* heavily boron-doped 3C-SiC (F-43m, doping concentration 1.8×10²¹ cm⁻³, 3.7% Si-site substitution), host at its undoped r2SCAN lattice constants, with an ordered array of neutral impurities: DFT (r2SCAN) (remark: not checked against measurements) SOC correction to E$_{V}$ − E$_{F}$ in a rigid-band model of the pristine host at equal hole density 0.005 eV
* gaseous Ti(SiCl3)Cl3, name: trichloro(trichlorosilyl)titanium: ωB97X-D3(BJ) titanium–silicon distance 2.498 Å, distance between the central Ti atom and a coordinating Cl atom 2.160 Å, angle Cl-Ti-Cl 119 °, bond angle ∠(Cl–Ti–Si) 97 °
* alpha-cristobalite SiO$_{2}$ (101) surface, single silanol coverage 4.9 /nm², reaction O-Mg(C5H5)* + NH3 → O-Mg(NH2)* + CpH (co-reactant's ligand exchange; following O-H* + MgCp2 → O-Mg(C5H5)* + CpH; the grafted Mg is bonded to one O and one OH of the surface), lateral cell area of 1.63 nm²: transition-state theory on r2SCAN+rVV10 (remark: this method missed its lab check on barriers) log₁₀ of the rate of crossing the barrier from the gas, per free site, in s⁻¹, at p = 1 Torr and T = 300 °C 0.1, log₁₀ of the rate of crossing the barrier from the gas, per free site, in s⁻¹, at p = 1 Torr and T = 400 °C 0.4, log10 of the rate coefficient in s⁻¹ for crossing the barrier out of the adsorbed state at 100 °C -4.3, log10 of the rate coefficient in s⁻¹ for crossing the barrier out of the adsorbed state at 200 °C -0.7, log10 of the rate coefficient in s⁻¹ for crossing the barrier out of the adsorbed state at 300 °C 1.7, log10 of the rate coefficient in s⁻¹ for crossing the barrier out of the adsorbed state at 400 °C 3.3
* Si dangling bond backed by two C and one N near the nitrided SiO2/4H-SiC(11-20) interface, 0.6 Å into the 4H-SiC from interface 2, total charge 0, reaction: Si-H + H2O → Si-OH + H2: RPBE (remark: one path at one site in one model; an end point may not be fully relaxed; not checked against measurements) E(initial) w.r.t. isolated passivated site (q = 0) + gas-phase H$_{2}$O 2.02 eV, transition-state energy relative to the isolated neutral passivated site and gas-phase H$_{2}$O 2.40 eV, energy of the reaction end point, taking the isolated charge-neutral passivated site plus H$_{2}$O(g) as zero -0.06 eV
* dissociative electron capture by gaseous WFCl$_{3}$ to give WCl$_{3}$⁻ and atomic fluorine: ωB97M-V//ωB97X-D3(BJ) (remark: not checked against measurements) thermodynamic threshold energy at 0 K 3.23 eV
* hydrogen interstitial near the heterointerface of an amorphous Al$_{2}$O$_{3}$ film on amorphous InGaZnO$_{4}$, 2.1 Å deep in the amorphous InGaZnO$_{4}$ measured from interface #1, number of bonds: 1 to O for charge +1 e, 1 to Zn for charge -1 e: HISS (remark: one site in one model; one charge is only metastable; the same calculation in HSE06 missed its lab check) +1/0 trap level above the valence band edge of amorphous InGaZnO$_{4}$ 6.64 eV, +1/-1 trap level above the valence band edge of amorphous InGaZnO$_{4}$ 4.46 eV
* an O vacancy in amorphous In-Ga oxide (In:Ga = 2:1), 180-atom sample no. 6: DFT (r2SCAN) (remark: a learned potential made the glass; not checked against measurements; the RPA puts such levels lower in energy; corrected for the glass's own relaxation) +2/0 transition level depth below the conduction band edge, from the global-minimum site of each charge state -0.61 eV
* m-HfO$_{2}$, tungsten dopant on a hafnium site (W$_{Hf}$), charge 0, spin 1, about C1 symmetry, nucleus: O with 2 Hf at 2.04 to 2.11 Å and 1 W at 2.06 Å, 2.06 Å from the atom with the most spin: DD-PBE0 on HSE06 geometries isotropic ¹⁷O hyperfine constant A$_{iso}$ 2.11 MHz, A$_{dip}$(¹⁷O) (A∥ = A$_{iso}$ + 2A_dip) -3.13 MHz, ¹⁷O nuclear quadrupole coupling e²Qq/h -2.88 MHz, integrated spin magnetization in the atom's Voronoi volume 0.087 electrons
* ZnO, zinc vacancy (V$_{Zn}$), charge +1, spin 3/2, about C3v symmetry, nucleus: Zn with 4 O at 1.94 to 2.00 Å, 2.0 Å from the atom with the most spin, mean of 6 alike: DD-PBE0 on HSE06 geometries C$_{Q}$(⁶⁷Zn) 16.8 MHz, integrated spin magnetization in the atom's Voronoi volume 0.006 electrons
* Ru (0001), bare, NH3 adsorbed on a full inhibitor layer of butanethiol (bound by BuSH → C4H9S* + ½ H2; 5.7 per nm²), slab cell with a surface area of 1.57 nm²: r2SCAN+rVV10 (remark: includes a rearrangement of the surface) minimum interatomic distance between N of the adsorbed molecule and Ru of the substrate surface 2.17 Å, minimum interatomic distance between H of the adsorbed molecule and S of the substrate surface 2.70 Å, net Bader charge of the adsorbed molecule 0.11 e
* the aqueous cleavage of the Si-O bond of Si(OH)3-OSi(OH)3 (a cluster model of SiO2) by F⁻, no further explicit waters, etchant at 1 mol/L, associative path: r2SCAN-D4/SMD//B3LYP-D4 (remark: this method missed its lab check; the change with temperature is unreliable; with so few waters the separated reactants lie too high, so the etchant seems too reactive) log10 of the reaction rate per bond in 1/s from the Eyring equation at 80 °C with 1 M etchant 6.3
* (100)-oriented Si$_{0.5}$Ge$_{0.5}$ with a bare surface (tilted dimers, p(2×2) superstructure), Si atom (in C3H9Si; bonded to 3 C, and to Ge of the surface) of reacted SiMe3Cl (split into C3H9Si (on Ge) and Cl (on Si)), coverage = 0.82/nm2: r2SCAN+rVV10 (remark: one random arrangement of the alloy; other products may be lower) internuclear distance of the silicon-carbon bond 1.87 Å, d(Si–Ge_surf) 2.39 Å, height z (z = 0 at the top heavy atom of the adsorbate-free surface) 1.8 Å
* β-Si$_{3}$N$_{4}$, nitrogen-on-silicon antisite (N$_{Si}$), charge 0, spin 1/2, about C1 symmetry, nucleus: Si with 4 N at 1.71 to 1.77 Å, 2.63 Å from the atom with the most spin: DD-PBE0 on HSE06 geometries integrated spin magnetization in the atom's Voronoi volume 0.014 electrons
* GaN, osmium dopant on a gallium site (Os$_{Ga}$), net spin moment: 0 μB for charge +1, 1 μB for charge 0: DFT (r2SCAN) (remark: one charge would lose its carrier to a band; such barriers missed their lab check, and real ones can be far lower) classical electron-capture energy barrier from the crossing of the configuration-coordinate curves, initial charge +1 0.15 eV, hole capture barrier E$_{b}$ (classical, CCD, initial charge state q = 0) 1.32 eV
* cubic Nb (Im-3m), cobalt on the niobium sublattice at the γ$_{us}$ configuration for (110) slip by 1/2[1-11]: PBEsol on r2SCAN geometries (remark: not checked against measurements; this method finds another magnetic state) segregation energy at the site closest to the fault plane (negative = bound) 0.053 eV, minimum segregation energy among sites near the fault, negative if attractive 0.031 eV
* orthorhombic La$_{4}$C$_{2}$Cl$_{5}$ (Immm), structure optimized with r2SCAN, axes chosen so that c > b > a: PBEsol + Boltzmann transport with a constant mean free path (remark: the same calculation in r2SCAN missed its lab check; without dispersion, so weakly bound layers or chains may lie too far apart; a component's sign depends on the scattering that is assumed; may not be converged; so anisotropic that a polycrystal's value can lie far from the mean; numerically unsure, as it hardly conducts in one direction) 295 K ordinary Hall coeff. (low field, B along a, − for electrons, + for holes) 48.8 ×10⁻¹⁰ m³/C, ordinary low-field Hall coefficient R$_{H}$ for B ∥ b at 295 K (negative for electrons) -44.0 ×10⁻¹⁰ m³/C, weak-field ordinary Hall constant at 295 K for a c-axis field (positive if hole-like) -14.3 ×10⁻¹⁰ m³/C, direction-averaged ordinary low-field Hall coefficient R$_{H}$ at 295 K (negative for electrons) -3.15 ×10⁻¹⁰ m³/C
* gaseous YI⁻, anion of: yttrium monoiodide: ωB97M-V//ωB97X-D3(BJ) 2S+1 (ground state) 2
* an O vacancy with 2 N in place of 2 O beside it near the interface of amorphous Al2O3 on amorphous InGaZn4O7, 0.1 Å into the amorphous Al2O3 from interface 1: hybrid DFT (HSE06) (remark: one site in one model; the defect moves or rebonds away from this site) spin-only total magnetic moment of the supercell, charge state +3 1 μB, maximum on-site spin moment from Hirshfeld partitioning, on N, charge state +3 0.52 μB
* surface reaction SiF$_{3}$I(ads) → SiF$_{2}$I(ads) + F(ads) on C49-TiSi$_{2}$(021) with Si termination (lattice parameters a < c < b): harmonic transition-state theory on RPBE//rev-vdW-DF2 (remark: the path may rise further; only an estimate, as no saddle converged) log10 of the fraction of gas-phase collisions with the surface that lead to reaction at 300 °C -10.4
* overlayer of NO on Si-terminated TaSi$_{2}$(10-12), lateral cell area: 1.53 nm²: r2SCAN+rVV10//rev-vdW-DF2 (remark: not checked against measurements; the surface itself rearranges; at best metastable in rev-vdW-DF2) average E$_{ads}$ at 9.2 adsorbates/nm², negative for exothermic adsorption -2.22 eV
* gas-phase reaction Li(acac) → Li + acac, acac: acetylacetonato: a collision-limit estimate on r2SCAN-D4//PBE0-D3(BJ) (remark: not checked against measurements) log10 of an upper bound on the high-pressure rate constant in s⁻¹ at 200 °C -34.3, log10 of an upper bound on the high-pressure rate constant in s⁻¹ at 300 °C -25.3, log10 of an upper bound on the high-pressure rate constant in s⁻¹ at 400 °C -18.9
* amorphous gallium zinc oxide with an atomic Ga:Zn ratio of 1:5, O atom (bonded to 3 Zn; 3.26 Å from the defect) at an O vacancy holding one H (charge +1; as H on metal; the missing O was bonded to 4 Zn; nearest metals Zn at 1.7 Å, Zn at 2.1 Å, Zn at 2.7 Å, Zn at 2.7 Å and Ga at 3.2 Å): HSE06 on r2SCAN geometries (remark: such values missed their lab check; a learned potential made the glass) ¹⁷O QCC (C_Q) 4.65 MHz
* trigonal RhGe$_{4}$ (P3$_{1}$21), geometry optimized at the r²SCAN level: r2SCAN + spin-orbit coupling + Boltzmann transport with a constant relaxation time (remark: the same calculation in r2SCAN missed its lab check on Hall coefficients for a constant mean free path; so anisotropic that a polycrystal's value can lie far from the mean) 295 K ordinary Hall coeff. (low field, B along a, − for electrons, + for holes) 11.2 ×10⁻¹⁰ m³/C, weak-field ordinary Hall constant at 295 K for a c-axis field (positive if hole-like) 24.2 ×10⁻¹⁰ m³/C, direction-averaged ordinary low-field Hall coefficient R$_{H}$ at 295 K (negative for electrons) 15.5 ×10⁻¹⁰ m³/C
* bare (111)-oriented copper surface, surface Cu atom (bonded to 9 Cu, and to N of the adsorbate; 0.1 Å above the adsorbate-free surface's top heavy atom; one of 2 alike) beside intact adsorbed N2H4, coverage = 1.14/nm2: r2SCAN ΔSCF on r2SCAN+rVV10 geometries Cu 2p3/2 binding energy (referenced to the Fermi level, calibrated to one measured line) 932.54 eV, E$_{B}$(Cu 2p3/2) − E$_{B}$(substrate Cu 2p3/2) -0.27 eV, initial-state part of BE(Cu 2p3/2) − BE(substrate Cu 2p3/2) -0.26 eV, final-state contribution to the Cu 2p3/2 core-level shift relative to the substrate peak -0.01 eV
* C substituting for O in a stack of amorphous SiO$_{2}$ sandwiched between W(110) electrodes, with 1.8 nm⁻² of excess O, 1.2 angstrom from the electrode's outer atomic plane at interface no. 1, bonding partners 1 Si and 2 W, 8.8×10¹³ per square centimetre: DFT (PBEsol) (remark: one site in one model; not checked against measurements) defect formation energy at the Fermi energy of the electrode relative to graphite and O$_{2}$ molecules 3.56 eV
* gas-phase dissociative electron attachment e⁻ + MoO2(OEt) → MoO2⁻ + OEt: CCSD(T)//ωB97X-D3(BJ) (remark: not checked against measurements; some of this molecule's thresholds have a large triples correction; a structure keeps a stray imaginary mode) thermodynamic threshold energy at 0 K 2.53 eV
* amorphous In-Ga oxide (In:Ga = 1:1), O atom (bonded to 1 In and 2 Ga; 3.02 Å from the defect) at an O vacancy holding one H (charge +1; as H on metal; the missing O was bonded to 1 In and 2 Ga; nearest metals Ga at 1.8 Å, In at 2.0 Å, Ga at 2.7 Å, Ga at 3.0 Å and In at 3.2 Å): DFT (r2SCAN) (remark: such values missed their lab check; a learned potential made the glass; the sign means little, as η is near 1) ¹⁷O QCC (C_Q) 3.59 MHz, quadrupole asymmetry parameter η 0.92
* the gas-phase dissociation SiH(OSiH3) → SiH + SiH3O: PBE0-D3(BJ)//ωB97X-D3(BJ) (remark: not checked against measurements) ΔE$_{diss}$(0 K) 5.07 eV
* the reaction Ru(chd)(CO)3* → Ru(cyclo[CH2CHCHCHCHCH])(CO)3* + H* on Al-terminated RuAl(100), chd: 1,3-cyclohexadiene: rev-vdW-DF2 (remark: this method missed its lab check; an adsorbed state has a lower form, perhaps behind a barrier; the barrier may be too low, as DFT didn't follow the whole path) activation energy from the adsorbed reactant 0.70 eV
* the reaction 2/3 Ru3(CO)12(g) + 3/2 Si2H6(g) → Ru2Si3(s) + 8 CO(g) + 9/2 H2(g): ωB97M(2) with measured sublimation enthalpies and rev-vdW-DF2's formation energy of the solid (remark: the same calculation in ωB97M-V missed its lab check) 298 K reaction enthalpy 1.10 eV
* PtAl (P213), free-standing 0.73 nm thick (100) film, 6 atomic layers, both faces Al/Pt-terminated and cut 0.92 Å above the next Al/Pt layer, 300 K, current along the more conductive in-plane <100> axis: PBEsol on rescaled r2SCAN geometries (remark: not checked against measurements) ballistic electrical conductance per unit width with a rigid -0.2 eV shift of the Fermi level 4.85 G₀/nm, ballistic electrical conductance per unit width with a rigid -0.1 eV shift of the Fermi level 4.86 G₀/nm, ballistic electrical conductance per unit width with a rigid +0.1 eV shift of the Fermi level 4.30 G₀/nm, ballistic electrical conductance per unit width with a rigid +0.2 eV shift of the Fermi level 4.04 G₀/nm
* gas-phase dissociation AlMe(SH)⁺ → Al(SH)⁺ + CH3: ωB97M-V//ωB97X-D3(BJ) (remark: not checked against measurements) 0 K dissociation energy 3.59 eV